Within RPBE on r2SCAN geometries, the S knock-on in molybdenum disulphide (2H polytype, coordinated by 3 Mo, 150-atom supercell, T = 0 K, r2SCAN+rVV10 lattice parameters, recoil direction about 3° from [10-10] and 65° from the direction to a bonded neighbor, impact parameter 1.4 Å with the Mo atom 3.7 Å ahead, single trajectory at a recoil energy of 15.7 eV) (remark: not checked against measurements) is found to have a maximum potential energy along the trajectory relative to the perfect crystal of 12.84 eV. Within r2SCAN, the In knock-on in GaInAs2 (ZB with CuAu ordering, 4 As nearest neighbours, 144-atom cell, 0 K, PKA direction [-0.48 -0.73 1], 14° off the nearest-neighbour bond, straight-line miss distance 0.6 Å at the As atom 2.5 Å ahead, single run at 10.9 eV) (remark: not checked against measurements) is found to have a maximum potential energy along the trajectory relative to the perfect crystal of 9.18 eV.